Calculated properties

Q: What does DD-PBE0 on HSE06 geometries give for the Y_Al-La_Al complex in α-Al2O3 (charge -1, spin 1/2, about C1 symmetry, nucleus: Al with 6 O at 1.83 to 2.01 Å, 2.98 Å from the atom with the most spin)?
A: The quadrupole coupling constant C_Q(²⁷Al) is -4.46 MHz and the atomic spin population (Voronoi partitioning) is 0.003 electrons.

Task: estimate the PBEsol on HSE06 geometries result for the Cr_Al defect in wurtzite AlN (charge -1, spin 2, about C3v symmetry, nucleus: Al with 4 N at 1.83 to 1.91 Å, 3.12 Å from the atom with the most spin, mean of 6 alike).
Answer: quadrupole coupling constant C_Q(²⁷Al) -4.76 MHz and atomic spin population (Voronoi partitioning) 0.027 electrons